Simulation summary

crystal & functional & remark & p-SBH [eV] \\
\hline
crystalline Ta$_{3}$HfN$_{4}$ electrode on a-HfSiO$_{4}$, interfacial oxygen 2 nm⁻² & r2SCAN with HSE06 band edges & a learned potential made the glass; doubtful & 3.032 \\
crystalline MoWN$_{2}$ electrode on a-HfO$_{2}$, interfacial oxygen 4.5 nm⁻² & r2SCAN with HSE06 band edges & a learned potential made the glass; doubtful & 3.191 \\